{"formula": "aqueous reaction of HF with the In-silicate model cluster [In(OH)3-OSi(OH)3]⁻ to break the In-O bond", "case": "3 added explicit waters, c(etchant) = 1 mol/L, via initial addition of the new group to the metal", "xc": "ωB97M-V/C-PCM//B3LYP-D4", "remark": "this method missed its lab check; the metal has fewer neighbors than in many solids, so may react far more easily than its film; the metal may hold too few waters; ωB97M-V's barriers on metals are below measured ones; forms with a further bridge, which can be much lower, were left out", "Gibbs energy barrier at 25 °C (largest rise from the reactants or any minimum reached first) [kJ/mol]": 35.1, "log10 of the Eyring rate per bond in s⁻¹ (25 °C, 1 mol/L of etchant)": 6.7}
{"formula": "the aqueous cleavage of the Y-O bond of Y(OH)2(H2O)-OY(OH)2(H2O) (a cluster model of Y2O3) by F⁻", "case": "3 further explicit waters, etchant at 1 mol/L, a path on which the metal first binds the new group", "xc": "LC-ωPBE-D3(BJ)/SMD//B3LYP-D4", "remark": "this method missed its lab check; the metal has fewer neighbors than in many solids, so may react far more easily than its film; the metal may hold too few waters; ωB97M-V's barriers on metals are below measured ones; forms with a further bridge, which can be much lower, were left out", "Gibbs energy barrier at 25 °C (largest rise from the reactants or any minimum reached first) [kJ/mol]": 66.8, "log10 of the Eyring rate per bond in s⁻¹ (25 °C, 1 mol/L of etchant)": 1.1}
{"formula": "Ge-H bond oxidation by H2O2 in water (SiGe cluster model GeH(SiH3)F-H)", "case": "extra explicit H2O: 3, etchant: 1 mol/L, reaction type: multistep oxidation", "xc": "PBE0-D3(BJ)/SMD//B3LYP-D4", "remark": "this method missed its lab check; ωB97M-V's barriers for Ge and SiGe are far above those from measured etch rates", "Gibbs energy barrier at 25 °C (largest rise from the reactants or any minimum reached first) [kJ/mol]": 127.1, "log10 of the Eyring rate per bond in s⁻¹ (25 °C, 1 mol/L of etchant)": -9.5}
{"formula": "the aqueous cleavage of the Si-H bond of SiH3-H by OH⁻", "case": "3 further explicit waters, etchant at 1 mol/L, an alternative to the lowest path found, associative path", "xc": "LC-ωPBE-D3(BJ)/SMD//B3LYP-D4", "remark": "this method missed its lab check", "Gibbs energy barrier at 25 °C (largest rise from the reactants or any minimum reached first) [kJ/mol]": 82.5}
{"formula": "solution-phase oxidation by HO2⁻ of the Ge–Si linkage in GeH(SiH3)F–SiH3 (a cluster mimicking SiGe, with water as solvent)", "case": "3 additional explicit waters, etchant concentration 1 mol L⁻¹, via a stepwise oxidation mechanism, not the lowest route located", "xc": "ωB97M-V/C-PCM//B3LYP-D4", "remark": "this method missed its lab check; ωB97M-V's barriers for Ge and SiGe are far above those from measured etch rates", "Gibbs energy barrier at 25 °C (largest rise from the reactants or any minimum reached first) [kJ/mol]": 34.3}
{"formula": "the aqueous oxidation of the Si-Sb bond of SiH2(OH)-SbH2 (a cluster model of antimony-doped silicon) by H2O2", "case": "3 further explicit waters, etchant at 1 mol/L, multistep oxidation", "xc": "DLPNO-CCSD(T)/CBS//B3LYP-D4 plus ωB97M-V/SMD solvation", "remark": "this method missed its lab check", "Gibbs energy barrier at 25 °C (largest rise from the reactants or any minimum reached first) [kJ/mol]": 88.0, "log10 of the Eyring rate per bond in s⁻¹ (25 °C, 1 mol/L of etchant)": -2.6}
{"formula": "the aqueous cleavage of the Sn-O bond of Sn(OH)3-OSi(OH)3 (a cluster model of a silicate of Sn) by H3PO4", "case": "3 further explicit waters, etchant at 1 mol/L, a path on which the metal first binds the new group", "xc": "ωB97M-V/SMD//B3LYP-D4", "remark": "this method missed its lab check; the vibrations don't confirm a saddle; the metal has fewer neighbors than in many solids, so may react far more easily than its film; the metal may hold too few waters; ωB97M-V's barriers on metals are below measured ones; forms with a further bridge, which can be much lower, were left out", "Gibbs energy barrier at 25 °C (largest rise from the reactants or any minimum reached first) [kJ/mol]": 50.4, "log10 of the Eyring rate per bond in s⁻¹ (25 °C, 1 mol/L of etchant)": 4.0}
{"formula": "solution-phase oxidation by HO2⁻ of the Ge–Si linkage in Ge(OH)3–SiH3 (a cluster mimicking SiGe, with water as solvent)", "case": "extra explicit H2O: 3, etchant: 1 mol/L, reaction type: multistep oxidation", "xc": "r²SCAN-D4/SMD//B3LYP-D4", "remark": "this method missed its lab check; ωB97M-V's barriers for Ge and SiGe are far above those from measured etch rates", "Gibbs energy barrier at 25 °C (largest rise from the reactants or any minimum reached first) [kJ/mol]": 41.2, "log10 of the Eyring rate per bond in s⁻¹ (25 °C, 1 mol/L of etchant)": 5.6}
{"formula": "Si-Si bond-breaking attack of OH⁻(aq) on the SiH2(OH)-Si(SiH3)3 cluster model of silicon", "case": "3 additional explicit water molecules, 1 M etchant, associative mechanism", "xc": "ωB97M-V/SMD//B3LYP-D4", "remark": "this method missed its lab check", "Gibbs energy barrier at 25 °C (largest rise from the reactants or any minimum reached first) [kJ/mol]": 59.2, "log10 of the Eyring rate per bond in s⁻¹ (25 °C, 1 mol/L of etchant)": 2.4, "log10 of the second-order Eyring rate constant per bond in L mol⁻¹ s⁻¹ (25 °C, dilute limit)": 5.7}
{"formula": "cleavage of the Ge–H bond in the germanium cluster model Ge(GeH3)2F–H by HF in aqueous solution", "case": "3 additional explicit H₂O, etchant at 1 mol L⁻¹, alternative pathway (direct, no adduct) rather than the lowest found", "xc": "r²SCAN-D4/SMD//B3LYP-D4", "remark": "this method missed its lab check; ωB97M-V's barriers for Ge and SiGe are far above those from measured etch rates", "Gibbs energy barrier at 25 °C (largest rise from the reactants or any minimum reached first) [kJ/mol]": 104.8}
{"formula": "the aqueous cleavage of the Si-O bond of Si(OH)F2-OSiH3 (a cluster model of SiO2) by NH2O⁻", "case": "3 further explicit waters, etchant at 1 mol/L, associative path", "xc": "DLPNO-CCSD(T)/CBS//B3LYP-D4 plus ωB97M-V/SMD solvation", "remark": "this method missed its lab check", "Gibbs energy barrier at 25 °C (largest rise from the reactants or any minimum reached first) [kJ/mol]": 77.2, "log10 of the Eyring rate per bond in s⁻¹ (25 °C, 1 mol/L of etchant)": -0.7}
{"formula": "the aqueous cleavage of the Si-N bond of Si(NHSiH3)2(OH)-NHSiH3 (a cluster model of silicon nitride) by HF", "case": "3 further explicit waters, etchant at 1 mol/L, associative path", "xc": "LC-ωPBE-D3(BJ)/SMD//B3LYP-D4", "remark": "this method missed its lab check; ωB97M-V's Si-N barriers are far below those from measured etch rates", "Gibbs energy barrier at 25 °C (largest rise from the reactants or any minimum reached first) [kJ/mol]": 49.1, "log10 of the Eyring rate per bond in s⁻¹ (25 °C, 1 mol/L of etchant)": 4.2}
{"formula": "the aqueous cleavage of the Si-N bond of SiH-NH at a corner of the cage Si4(NH)6, whose other corners bear H (a cluster model of silicon nitride) by water", "case": "3 further explicit waters, in pure water, an alternative to the lowest path found, direct path with no adduct", "xc": "r²SCAN-D4/SMD//B3LYP-D4", "remark": "this method missed its lab check; ωB97M-V's Si-N barriers are far below those from measured etch rates", "Gibbs energy barrier at 25 °C (largest rise from the reactants or any minimum reached first) [kJ/mol]": 68.7}
{"formula": "the aqueous cleavage of the Si-O bond of Si(OH)-O at a corner of the prism Si6O9, on the edge between its two triangles, whose other corners bear H (a cluster model of SiO2) by H3PO4", "case": "3 further explicit waters, etchant at 1 mol/L, an alternative to the lowest path found, associative path", "xc": "ωB97M-V/C-PCM//B3LYP-D4", "remark": "this method missed its lab check", "Gibbs energy barrier at 25 °C (largest rise from the reactants or any minimum reached first) [kJ/mol]": 95.9}
{"formula": "the aqueous cleavage of the Ge-O bond of GeH2(GeH3)-OH (a cluster model of germanium) by F⁻", "case": "3 further explicit waters, etchant at 1 mol/L, associative path", "xc": "LC-ωPBE-D3(BJ)/SMD//B3LYP-D4", "remark": "this method missed its lab check; rough, as its top isn't a saddle", "Gibbs energy barrier at 25 °C (largest rise from the reactants or any minimum reached first) [kJ/mol]": 82.4, "log10 of the Eyring rate per bond in s⁻¹ (25 °C, 1 mol/L of etchant)": -1.6}
{"formula": "NH3-promoted aqueous-phase hydrolysis of the Si-O linkage in the Si(OH)3-OSiH3 cluster representing SiO2", "case": "3 additional explicit water molecules, 1 M etchant, associative mechanism", "xc": "ωB97M-V/SMD//B3LYP-D4", "remark": "this method missed its lab check", "Gibbs energy barrier at 25 °C (largest rise from the reactants or any minimum reached first) [kJ/mol]": 62.6, "log10 of the Eyring rate per bond in s⁻¹ (25 °C, 1 mol/L of etchant)": 1.8, "log10 of the second-order Eyring rate constant per bond in L mol⁻¹ s⁻¹ (25 °C, dilute limit)": 1.8}